First-principles data

## Ru(0001), with a full layer of H in fcc hollows, C atom (in C2H7N, which has no bond to the surface; bonded to 3 H and N; one of 2 alike) of reacted Sn(NMe2)4 (split into C6H18N3Sn (on Ru) and C2H7N (with H from the slab, with no bond to the surface)), coverage 0.99 per nm²
r²SCAN ΔSCF on r²SCAN+rVV10 geometries results
remark: not checked against measurements; other products may be lower
initial-state contribution to the C 1s core-level shift relative to C bonded to 3 H and N in gas-phase Sn(NMe2)4, after adding the work function of the adsorbate-free surface: 0.96 eV

## bare TiN (100) substrate, C atom (bonded to H, 2 C and Zr; one of 5 alike) of intact adsorbed ZrCp(NMe2)3, adsorbate coverage of 0.86 per nm²
r²SCAN ΔSCF on r²SCAN+rVV10 geometries results
remark: not checked against measurements
initial-state part of the C 1s shift (relative to C bonded to H, 2 C and Zr in gaseous ZrCp(NMe2)3, after adding the adsorbate-free surface's work function): 0.19 eV

## bare Si(100) p(2×2) surface with tilted dimers, C atom (bonded to 2 H, O and C) of intact adsorbed EtOH, adsorbate coverage of 0.85 per nm²
r²SCAN ΔSCF on r²SCAN+rVV10 geometries results
remark: not checked against measurements
initial-state part of the C 1s shift (relative to C bonded to 2 H, O and C in gaseous EtOH): 2.19 eV

## bare Mo(110), C atom (in CH3In; bonded to 3 H and In) of reacted InMe3 (split into CH3In (on Mo) and 2 × CH3 (on Mo)), coverage 0.89 per nm²
r²SCAN ΔSCF on r²SCAN+rVV10 geometries results
remark: not checked against measurements; other products may be lower
initial-state part of the C 1s shift (relative to C bonded to 3 H and In in gaseous InMe3, after adding the adsorbate-free surface's work function): 0.88 eV